Calculated properties

DFT (LDA) gives TaW7 [P4/mmm] (-1% biaxial strain in the (100) plane) an electronic density of states near the Fermi level (within about 0.2 eV) of 0.365 states/eV per atom.
DFT-PBEsol gives orthorhombic ZrLu3As4 [Cmmm] (at the lattice parameters of Y3ZrAs4) an electronic density of states near the Fermi level (within about 0.2 eV) of 0.253 states/eV per atom, a Hill shear modulus of 57.78 GPa, an E_VRH of 138.7 GPa, a ν_H of 0.201, a polycrystalline longitudinal sound velocity of 4.274 km s⁻¹ and a transverse acoustic velocity v_T in polycrystalline form of 2.616 km s⁻¹.